DFT results

crystal & symmetry & case & functional & surface formation energy [J m⁻²] \\
\hline
strontium phosphide (SrP₈) & P1̄, No. 2 & (001) face & r²SCAN & 0.55 \\